## Al7Ba2Mg [P-4m2, No. 115], neutral barium monovacancy, 30-atom simulation cell
DFT-r2SCAN results
density of states within about 0.4 eV of the Fermi level: 0.328 states/eV per atom

## GaMg14Zn [P-6m2, No. 187], neutral magnesium monovacancy (next to 12 Mg), 48-atom simulation cell
DFT-r2SCAN results
remark: doubtful
density of states within about 0.4 eV of the Fermi level: 0.335 states/eV per atom